First-principles data

LaCuGe in P-6m2 (+0.75% biaxial strain in the (0001) plane) was studied in WC (remark: without LO-TO splitting), where its highest optical phonon frequency at Γ equals 212 cm^-1.
Within PET-OMat-S (machine-learned potential), HfCo₂Al₅ in I4/mmm, no. 139 (remark: without LO-TO splitting) is found to have a highest optical phonon frequency at Γ of 377 cm^-1.
Within PBEsol, In₃GaP₄ in Amm2, no. 38 (remark: without LO-TO splitting) is found to have a highest optical phonon frequency at Γ of 339 cm^-1.
CaSrCrSnO₆ in F4̄3m, no. 216 was studied in MACE-MPA-0 (machine-learned potential) (remark: without LO-TO splitting), where its highest optical phonon frequency at Γ equals 756 cm^-1.
Fe₇Ni in Pmmm, no. 47 was studied in MACE-MPA-0 (machine-learned potential) (remark: without LO-TO splitting), where its highest optical phonon frequency at Γ equals 260 cm^-1.
Within PET-OMat-S (machine-learned potential), TaCoNiGa in F-43m (remark: without LO-TO splitting) is found to have a highest optical phonon frequency at Γ of 196 cm^-1.
TaIr in Pm3̄m, no. 221 was studied in LDA (remark: without LO-TO splitting), where its highest optical phonon frequency at Γ equals 70 cm^-1.
PtCo₃ in Pm3̄m, no. 221 was studied in PBEsol (remark: without LO-TO splitting), where its highest optical phonon frequency at Γ equals 222 cm^-1.
Within MACE-MPA-0 (machine-learned potential), HfPdNiGa in F-43m (remark: without LO-TO splitting) is found to have a highest optical phonon frequency at Γ of 167 cm^-1.
Ca₁₀SeSTe₈ in C222, no. 21 was studied in PET-OMat-S (machine-learned potential) (remark: doubtful: it relaxed to a cell whose proportions differ from the given one's by over 8%; without LO-TO splitting), where its highest optical phonon frequency at Γ equals 289 cm^-1.
Within r2SCAN+D3(BJ), C10H6O6 in C2/c (at 0.5 GPa) (remark: without LO-TO splitting) is found to have a highest optical phonon frequency at Γ of 3305 cm^-1.
Sr₂SnTe₃ in P3̄m1, no. 164 was studied in HSE06 (remark: without LO-TO splitting), where its highest optical phonon frequency at Γ equals 153 cm^-1.
Within SevenNet-l3i5+D3(BJ) (machine-learned potential), C₆H₁₆ClIN₂Zn in C2/c, no. 15 (remark: without LO-TO splitting) is found to have a highest optical phonon frequency at Γ of 3084 cm^-1.
Within BEEF-vdW, Pb₂SBr₂ in R3̄m, no. 166 (remark: without LO-TO splitting) is found to have a highest optical phonon frequency at Γ of 204 cm^-1.
BaCu₂S₂ in I4/mmm, no. 139 was studied in vdW-DF-cx (remark: without LO-TO splitting), where its highest optical phonon frequency at Γ equals 297 cm^-1.
Na₃InCl₆ in R3̄, no. 148 was studied in WC (remark: without LO-TO splitting), where its highest optical phonon frequency at Γ equals 267 cm^-1.
In5SiS4 in I4/m was studied in PET-OMAD-S (machine-learned potential) (remark: without LO-TO splitting), where its highest optical phonon frequency at Γ equals 268 cm^-1.
Within PET-OMAD-S (machine-learned potential), Ti₄SiC₃ MAX phase (remark: without LO-TO splitting) is found to have a highest optical phonon frequency at Γ of 679 cm^-1.
Within PBEsol, Mn3Ga2Si in Cmmm (remark: without LO-TO splitting) is found to have a highest optical phonon frequency at Γ of 327 cm^-1.
Ba₄Sn in I4/m, no. 87 was studied in PET-OMAD-S (machine-learned potential) (remark: doubtful: it relaxed to a cell whose proportions differ from the given one's by over 8%; without LO-TO splitting), where its highest optical phonon frequency at Γ equals 100 cm^-1.
BaZrS₄ in C2/c, no. 15 was studied in SevenNet-l3i5 (machine-learned potential) (remark: without LO-TO splitting), where its highest optical phonon frequency at Γ equals 504 cm^-1.
Within PET-OMAD-S (machine-learned potential), spinel lithium orthomolybdate (remark: without LO-TO splitting) is found to have a highest optical phonon frequency at Γ of 896 cm^-1.
Sc₄NiPd₂Zn in R3̄m, no. 166 was studied in MACE-MPA-0 (machine-learned potential) (remark: without LO-TO splitting), where its highest optical phonon frequency at Γ equals 204 cm^-1.
In2Al7 in P-31m was studied in SevenNet-0 (machine-learned potential) (remark: without LO-TO splitting), where its highest optical phonon frequency at Γ equals 238 cm^-1.
Within rev-vdW-DF2, BaTiP₂ in R3̄m, no. 166 (remark: without LO-TO splitting) is found to have a highest optical phonon frequency at Γ of 295 cm^-1.
Within PBEsol, CsAuHgO₂ in Cmme, no. 67 (remark: without LO-TO splitting) is found to have a highest optical phonon frequency at Γ of 518 cm^-1.
SrGaTaS₅ in C2/c, no. 15 was studied in MACE-MPA-0 (machine-learned potential) (remark: without LO-TO splitting), where its highest optical phonon frequency at Γ equals 418 cm^-1.
Within SevenNet-0 (machine-learned potential), GaLuO₃ in Cmcm, no. 63 (remark: without LO-TO splitting) is found to have a highest optical phonon frequency at Γ of 628 cm^-1.
Within PET-OMat-S (machine-learned potential), Cd₂GeSiAs₄ in P1, no. 1 (remark: without LO-TO splitting) is found to have a highest optical phonon frequency at Γ of 358 cm^-1.
Within r2SCAN, MnIr₂Sn₄ in R3̄m, no. 166 (remark: not the ground state; doubtful: it relaxed to a cell whose proportions differ from the given one's by over 8%; without LO-TO splitting) is found to have a highest optical phonon frequency at Γ of 182 cm^-1.
Within r2SCAN+D3(BJ), C20H20AsF6O4S12 in P-1 (at 2 GPa) (remark: without LO-TO splitting) is found to have a highest optical phonon frequency at Γ of 3187 cm^-1.
Ba₂HgSe₂F₂ in P4̄m2, no. 115 was studied in WC (remark: without LO-TO splitting), where its highest optical phonon frequency at Γ equals 268 cm^-1.